Calculated properties

Within LDA, B1 MgO with 2 substitutional Be on the Mg sublattice per 16-formula-unit supercell (one quasi-random cell, (001) film at 0% biaxial strain, space group Cm, pseudocubic axes a ≤ b) (remark: the same calculation in r2SCAN+rVV10 missed its lab check; r2SCAN+rVV10 missed a lab check of how strain shifts anatase's soft mode) is found to have a relative weight of the soft mode in the phonon part of the permittivity (E ∥ b) of 0.17 and a soft-mode fraction of the ionic dielectric constant along c of 0.14.